Simulation summary

the mean of r2SCAN and BEEF-vdW run on chemisorbed oxygen on Ni/Co(0001) capped with one monolayer of Co (+1% strain) finished: O adsorption energy at 1/4 ML = -2.77 eV, O adsorption energy from 1/4 to 1/2 ML = -1.75 eV, O adsorption energy from 1/2 to 1 ML = -1.17 eV, change in work function at 1/4 ML = 0.49 eV, upright O vibration at 1/4 ML = 477 cm⁻¹, energy of swapping the top two layers under oxygen = 0.11 eV/atom
r2SCAN (VASP) run on O/V(110) system at an applied strain of +4% finished: O adsorption energy at 1/4 ML = -5.71 eV, O adsorption energy from 1/4 to 1/2 ML = -5.02 eV, change in work function at 1/4 ML = -0.22 eV, upright O vibration at 1/4 ML = 519 cm⁻¹
r2SCAN (VASP, four layers) run on oxygen on Mo(110) at +1% strain finished: O adsorption energy at 1/4 ML = -4.46 eV, O adsorption energy from 1/4 to 1/2 ML = -4.18 eV, O adsorption energy from 1/2 to 1 ML = -3.63 eV, change in work function at 1/4 ML = -0.03 eV, upright O vibration at 1/4 ML = 485 cm⁻¹
PET-MAD (a learned potential) run on O/Y(1 ML)/Sc(0001) (ε = +7%) finished: O adsorption energy at 1/4 ML = -7.16 eV, O adsorption energy from 1/4 to 1/2 ML = -7.04 eV, O adsorption energy from 1/2 to 1 ML = -7.24 eV, upright O vibration at 1/4 ML = 377 cm⁻¹
the mean of r2SCAN and BEEF-vdW run on oxygen on a monolayer of Mo on Au on Ag(111) finished: O adsorption energy at 1/4 ML = -4.65 eV, change in work function at 1/4 ML = -0.39 eV, energy of swapping the top two layers under oxygen = 1.7 eV/atom
BEEF-vdW (Quantum ESPRESSO) run on oxygen on a monolayer of Rh on Ir(111) at +8% strain finished: O adsorption energy at 1/4 ML = -1.92 eV, O adsorption energy from 1/4 to 1/2 ML = -1.55 eV, change in work function at 1/4 ML = 0.41 eV, upright O vibration at 1/4 ML = 369 cm⁻¹
BEEF-vdW (Quantum ESPRESSO) run on O/Pt(111) system at an applied strain of +2.3% finished: O adsorption energy at 1/4 ML = -1.27 eV, O adsorption energy from 1/4 to 1/2 ML = -0.811 eV, change in work function at 1/4 ML = 0.21 eV, upright O vibration at 1/4 ML = 397 cm⁻¹
the mean of r2SCAN and BEEF-vdW run on oxygen on a monolayer of Al on Ir on Rh(111) finished: O adsorption energy at 1/4 ML = -4.86 eV, O adsorption energy from 1/4 to 1/2 ML = -4.75 eV, O adsorption energy from 1/2 to 1 ML = -4.89 eV, change in work function at 1/4 ML = 0.27 eV, upright O vibration at 1/4 ML = 483 cm⁻¹, energy of swapping the top two layers under oxygen = 1.3 eV/atom